Q: What does TASK on r2SCAN geometries give for 4H-SiC:N (P63mc, 0.781% of Si sites, [N] = 3.8×10²⁰ cm⁻³) (ordered array of neutral impurities on quasi-cubic (k) sites, 4 nearest-neighbor C, pure host's r2SCAN lattice, local symmetry C1h, spin-orbit coupling neglected) (remark: not checked against measurements; another form is close in energy, and other methods may prefer it)?
A: The atom-projected weight of N at the conduction band edge EC is 1.2 % and the CB edge exchange splitting (minority spin minus majority spin) is 0.012 eV.

Q: What does TASK on r2SCAN geometries give for P-4m2 Si3Ge with 2.5×10²⁰ N atoms/cm³ occupying 2.08% of the Ge positions (ordered alloy, neutral dopants (periodic supercell), pristine r2SCAN lattice, site symmetry Cs, spin-orbit coupling excluded) (remark: not checked against measurements; another form is close in energy, and other methods may prefer it)?
A: The atom-projected weight of N at the conduction band edge EC is 2.1 % and the CB edge exchange splitting (minority spin minus majority spin) is -0.102 eV.